Simulation summary

## monoclinic BaSrMo2O8 (Pm), +1.6% biaxial strain in the (100) plane
r2SCAN+SOC results
strain-induced change in total energy: 1.297 meV/atom
average in-plane stress (σxx + σyy)/2 (tensile > 0): 0.801 GPa

## tetragonal Al2CS (P-4m2)
r2SCAN+D3(BJ) results
calculated bandgap: 0.82 eV

## B2 RhAl
HSE06 results
remark: without LO-TO splitting
maximum zone-center phonon frequency (no LO-TO splitting): 284 cm^-1

## tetragonal CoGa2 (P4/mmm)
HSE06 results
calculated bandgap: 0.00 eV

## rhombohedral KLi2AsBr6 (R-3)
LDA results
effective mass of electrons: 1.14 m_e

## rhombohedral Hf2TaC2 (R-3m), on the lattice of Hf2ZrC2
HSEsol results
calculated bandgap: 0.00 eV

## tetragonal YFe2Ga2C (P4/mmm), -3% biaxial strain in the (001) plane
r²SCAN results
lattice parameter a: 3.714 Å
unit-cell parameter c: 5.630 Å
mass density: 7.530 g cm⁻³
mean distance to the closest neighbouring atom: 2.200 Å
shortest C nearest-neighbour distance: 1.857 Å
longest C bond length in the first coordination shell: 1.857 Å

## trigonal Ta2Si3C5 (P3m1), -2.25% uniaxial strain along [0001], other dimensions held
SevenNet-l3i5 (machine-learned potential) results
lowest optical phonon frequency at Γ (imaginary shown as negative): 48.06 cm^-1

## Sr2Au2Zn3Si3 (C2)
HSE06 results
calculated bandgap: 0.00 eV

## cubic Zr3MnO (Pm-3m), -3% uniaxial strain along [110]
HSE06 results
lowest optical phonon frequency at Γ (imaginary shown as negative): 151.4 cm^-1

## lonsdaleite Si, +0.75% biaxial strain in the (0001) plane
PET-OMat-S (machine-learned potential) results
lowest optical phonon frequency at Γ (imaginary shown as negative): 116.6 cm^-1
κl,avg (300 K): 106.5 W/(m·K)
lattice thermal conductivity κ⊥ (normal to c) at 300 K: 109.0 W/(m·K)
κL along the c axis at 300 K: 101.5 W/(m·K)
directionally averaged lattice thermal conductivity at 300 K without isotope scattering: 112.5 W/(m·K)
expt.: unstrained Si (cubic, Fd-3m): thermal conductivity 149 W/(m K) (single crystal); unstrained Si (diamond cubic, Fd-3m): thermal conductivity 150 W/(m K) (300 K); unstrained Si (diamond, Fd-3m): thermal conductivity 156 W/(m K) (293 K)

## trigonal VInPF6 (P3)
mBJ results
remark: doubtful
effective mass of electrons: 2.26 m_e